ZnCl2, sheet by revPBE+D3(BJ) -> ionization potential 7.72 eV
YI (P-3m1, #164) by vdW-DF-cx -> density of states within about 0.2 eV of the Fermi level 1.392 states/eV per atom, mean Fermi velocity 2.089 10⁵ m/s, shear modulus (Hill average) 14.55 GPa, Young's modulus (Hill average) 37.12 GPa, elastic constant C11 59.40 GPa, elastic constant C12 25.27 GPa
CoAl3 (P4/mmm, #123), -1.2% uniaxial strain along [100] by EAM (force field) (remark: without LO-TO splitting) -> highest zone-center phonon frequency 302 cm⁻¹
LaMnCo (Imma) by LDA (VWN) -> density of states within about 0.2 eV of the Fermi level 0.923 states/eV per atom, spin polarisation near the Fermi level -8.40 %, largest spin moment on one atom 2.647 μB